DFT results

NbMnMg₂O₆ (space group P1) by r²SCAN+U -> electric field gradient Vzz at Mn -4.06 ×10²¹ V/m², Mn-site field-gradient asymmetry parameter 0.23, magnitude of e²qQ/h at the Mn site 32.4 MHz, maximum manganese nuclear quadrupole resonance (NQR) frequency 9.61 MHz, electric field gradient Vzz at Nb -9.19 ×10²¹ V/m², Nb-site field-gradient asymmetry parameter 0.20
In₄ZnAg₃Sr₂ (space group P-4m2) by r²SCAN -> N(EF) 0.45 per eV per atom
YTm₂Cs₃S₆ (space group C2/m) by r²SCAN+rVV10 (remark: 4f levels left out) -> computed minimum direct energy gap 2.76 eV
BaCaMgIn (space group F-43m) by r²SCAN -> mean Ba Bader volume 31.2 Å3, mean Ca Bader volume 18.3 Å3, mean Mg Bader volume 36.1 Å3, mean In Bader volume 52.1 Å3
MgNaTeI (space group P3m1) by HSE -> computed VBM–CBM gap 3.49 eV
Ba2Rh4Sn3Sb (space group P-4m2) by r²SCAN -> N(EF) 0.62 per eV per atom
Ru₃B (space group Cmcm) by r²SCAN -> intraband plasma frequency 5.05 eV, Fermi-surface rms average of vF 3.84 ×10⁵ m/s, ρ·λ 7.96 ×10⁻¹⁶ Ω m², smallest principal plasma frequency 3.78 eV, highest plasma frequency ωp in any direction 6.60 eV, resistivity × MFP along the best axis 5.00 ×10⁻¹⁶ Ω m²
Zn₂Cu₃La₂ (space group C2/m) by r²SCAN -> zinc 3d occupation number per atom 9.9, Zn 3d-band center vs. EF (occupied states) -7.50 eV
Ga₄AgIr (space group Cmmm) by r²SCAN -> intraband plasma frequency 5.19 eV, Fermi-surface rms average of vF 8.66 ×10⁵ m/s, ρ·λ 16.4 ×10⁻¹⁶ Ω m², smallest principal plasma frequency 4.90 eV, highest plasma frequency ωp in any direction 5.38 eV, resistivity × MFP along the best axis 15.8 ×10⁻¹⁶ Ω m²
monoclinic PrSc₃B₄O₁₂ by r²SCAN (remark: 4f levels left out) -> energy above hull (E_hull) 0.0 meV atom⁻¹, density 3.84 g/cm3
Ga₂Au₉Sr₃ (space group Immm) by r²SCAN -> unscreened free-electron (Drude) plasma energy 4.32 eV, minimum unscreened ħω_p over polarizations 3.83 eV, −Re(ε)/Im(ε) at a wavelength of 633 nm 0.64, solar absorptance of an opaque sample 33 %, luminous transmittance T_lum for a 10 nm thin film 31 %, spectral extent of optical hyperbolicity 0.00 eV
FeNiIr2 (space group I-4m2) by r²SCAN -> computed Eg^SOC 0.00 eV
BiAgSBr₂ (space group Cmcm) by r²SCAN+rVV10 -> E(VB) − E(VB−1) 0.57 eV
BiAgLa₂S₅ (space group Pnma) by r²SCAN -> mean energy of the filled bismuth 6s states measured from the valence band edge -10.01 eV, bismuth 6p occupation number per atom 2.2, sulfur 3p occupation number per atom 4.7, mean energy of the filled sulfur 3p states measured from the valence band edge -2.53 eV
NiZrAs₂ (space group P4/nmm) by r²SCAN -> absorption cross section per unit volume of a small sphere in water from 400 to 700 nm 14 μm²/μm³, absorption cross section per unit volume of a small sphere in water from 700 to 1350 nm 4.1 μm²/μm³
ordered Mg₀.₅Zn₀.₅Cu₂In (space group P4/mmm) by r²SCAN -> ρλ figure of merit along the worst transport axis 13.1 ×10⁻¹⁶ Ω m²
IrNiZr₄ (space group I422) by r²SCAN -> colour parameter L* 81, CIELAB red-green coordinate a* -1, color parameter b* 3, CIELAB chroma C* 3
NiCa₃ (space group Cmcm) by r²SCAN+rVV10 -> reflectance at 450 nm 59 %, reflectance at 550 nm 66 %, reflectance at 633 nm 67 %, reflectance at 650 nm 66 %
ordered ScPd₂Ga₀.₅Al₀.₅ (space group P-3m1) by r²SCAN -> N(EF) 0.65 per eV per atom
MoBa₂F₈ (space group C2/m) by r²SCAN+U shifted to the HSE06 gap -> refractive index in the long-wavelength limit 1.54, high-frequency dielectric constant 2.37, n(589 nm) 1.55, optical birefringence (λ → ∞) 0.052, optical birefringence at 589 nm 0.058, photon energy hν at the 1 per micron onset of direct absorption 4.86 eV
BaCeAgSe3 (space group Cmcm) by r²SCAN+rVV10 -> VBM offset between the two spin channels 1.07 eV, E_CBM(opposite spin) − E_CBM 0.12 eV
AlCu₂Pd₅ (space group Pbam) by r²SCAN -> formation enthalpy -0.40 eV per atom
Zn₈Au₃Sr₃ (space group C2/m) by r²SCAN -> Sr 4d projected DOS at the Fermi level (states/eV per Sr atom) 0.68, Au 5d projected DOS at the Fermi level (states/eV per Au atom) 0.052, Zn 3d projected DOS at the Fermi level (states/eV per Zn atom) 0.006
CuAu-type PtNi by r²SCAN -> reflectance at 450 nm 64 %, reflectance at 550 nm 67 %, reflectance at 633 nm 72 %, reflectance at 650 nm 72 %